Calculated properties

Q: What does r2SCAN+SOC give for AuCa2Sr (space group P4/mmm)?
A: The density of states within about 0.4 eV of the Fermi level is 0.838 states/eV per atom.

Q: What does PBEsol+SOC give for a (11-20)-oriented surface of CuNdSi (space group P63/mmc) (d_slab = 4.1 Å)?
A: The net moment is 1.05 μB per atom.

Task: estimate the PBEsol result for Mn substituting for Co in Co2HfSi2 (space group I4/mmm) (1 in 10).
Answer: substitution energy 0.73 eV

Q: What does r2SCAN give for In2AuAg3Ba3 (space group Cm)?
A: The density of states within about 0.4 eV of the Fermi level is 0.636 states/eV per atom and the energy of mixing from Ba3Au4In2 and Ba3Ag4In2 in the C2/m structure is -6.238 meV/atom.

Task: estimate the r2SCAN result for Co2CrGe (space group Cmmm).
Answer: density of states within about 0.4 eV of the Fermi level 0.631 states/eV per atom, spin polarisation near the Fermi level 66.89 % and largest spin moment on one atom 2.146 μB

Q: What does r2SCAN give for a two-dimensional (2D) nanosheet of Zr2HfSe2Te4 (space group Cm) (1L)?
A: The electron affinity is 4.88 eV.

Q: What does r2SCAN give for Zn substituting for V in A15 V3Pd (space group Pm-3n) (16.7% Zn)?
A: The density of states within about 0.4 eV of the Fermi level is 0.992 states/eV per atom.

Task: estimate the optB88-vdW result for Nb2TiSi6 (space group C222).
Answer: calculated band gap 0.00 eV

Q: What does SG4 give for Zr_{Hf} in HfScLuO5 (space group Cmc21) (1 out of 4)?
A: The calculated widest gap near the Fermi level is 4.515 eV and the calculated gap between filled and empty levels is 4.515 eV.

Task: estimate the r2SCAN+D3(BJ) result for WMoNbSSe5 (space group Cm).
Answer: energy of formation -0.84 eV per atom

Q: What does PBEsol give for a (001)-oriented surface of Ag5Au6Ge (space group Immm) (d_slab = 6.1 Å)?
A: The density of states within about 0.2 eV of the Fermi level is 0.349 states/eV per atom.

Task: estimate the PBEsol result for a (010)-oriented surface of W3NbTa2 (space group Cmmm) (d_slab = 6.8 Å).
Answer: work function 4.80 eV

Task: estimate the AM05 result for CaMgIn (space group Pnma).
Answer: density of states within about 0.4 eV of the Fermi level 0.613 states/eV per atom

Task: estimate the r2SCAN result for the (101) surface of Mg5Y (space group P4/mmm) (6.7 Å film).
Answer: mean distance to the nearest neighbour 3.125 Å, distance between the film's outermost nuclei 5.253 Å and shortest distance between two atoms 3.044 Å

Q: What does PBEsol give for neutral V_{S} (site 1 of 2) in a sheet of Mo3S2Se4 (27-atom supercell) (remark: doubtful)?
A: The ionization potential is 5.10 eV.

Task: estimate the r2SCAN result for a neutral La vacancy in La3CoAl3Sn2 (space group P31m) (27-atom cell).
Answer: largest shift of a host atom 0.164 Å

Q: What does r2SCAN+SOC give for Ag substituting for V (6-fold site) in V3B2 (space group P4/mbm) (1 in 18)?
A: The density of states within about 0.4 eV of the Fermi level is 0.417 states/eV per atom.

Task: estimate the r2SCAN result for neutral Pt_{Y} in Pt5RhY2 (space group Pbam) (32-atom supercell, elemental reference states).
Answer: defect formation energy 4.23 eV

Q: What does r2SCAN+D3(BJ)-ATM give for W_{Al} in zinc-blende aluminium phosphide (space group F-43m) (1 out of 27) (remark: doubtful: it includes the strain energy of another functional's geometry)?
A: The substitution energy is 3.80 eV.

Q: What does PBEsol give for ZnRu2Cr (space group P4/mmm)?
A: The lattice constant a is 2.880 Å and the lattice constant c is 6.171 Å.

Task: estimate the HSE06 result for Cr substituting for Ti in HfTi2N (space group Cmmm) (1 in 18).
Answer: substitution energy 2.44 eV

Q: What does PBEsol give for the (100) surface of VRuNiGa (space group I-4m2) (5.7 Å film)?
A: The work function is 4.65 eV.

Q: What does PBEsol give for a (010)-oriented surface of RhAsS (space group Pmn21) (d_slab = 9.4 Å)?
A: The surface energy is 1.95 J/m².

Q: What does HSE06 give for Au6Mg5Cu3 (space group Amm2)?
A: The density of states within about 0.4 eV of the Fermi level is 0.250 states/eV per atom.

Q: What does r2SCAN+D3(BJ) give for a two-dimensional (2D) nanosheet of indium monosulfide (InS) (space group R-3m) (2-layer)?
A: The electron affinity is 4.58 eV.

Task: estimate the HISS result for a two-dimensional (2D) nanosheet of HPbOI (space group C2/m) (1L).
Answer: electron affinity 2.76 eV

Q: What does r2SCAN give for Cu_{Co} (next to 5 Co, 1 Ru and 8 Si) in Co4RuSi5 (space group P4/mmm) (1 out of 16)?
A: The density of states within about 0.4 eV of the Fermi level is 0.328 states/eV per atom, the spin polarisation near the Fermi level is -34.50 % and the largest spin moment on one atom is 1.035 μB.

Task: estimate the HSE12s+SOC result for a neutral Zr interstitial in Sc2ZrGaN (space group P4/mmm) (30-atom cell).
Answer: density of states within about 0.4 eV of the Fermi level 0.414 states/eV per atom

Q: What does MS0 give for a neutral P vacancy (site 3 of 4) in TaNb5As2P4 (space group P1) (48-atom cell, from the pure elements) (remark: doubtful: it includes the strain energy of another functional's geometry)?
A: The defect formation energy is 4.30 eV.

Task: estimate the PBEsol result for SrCaInN (space group Cmcm).
Answer: volume 23.6 Å³ per atom

Task: estimate the r2SCAN result for Zn_{Al} (site 1 of 2) in Al4TaTi3 (space group C2/m) (1 out of 16).
Answer: lattice constant a 9.896 Å, lattice constant b 5.620 Å, lattice constant c 4.953 Å, mean distance from the doped site to its 12 nearest neighbours 2.831 Å and change in volume per atom -0.312 %

Q: What does SevenNet-0 (machine-learned potential) give for Pd_{Ta} (site 1 of 2) in 6R-tantalum(IV) sulfide (space group R3m) (1 out of 8) (remark: doubtful: it includes the strain energy of another functional's geometry)?
A: The substitution energy is 2.14 eV.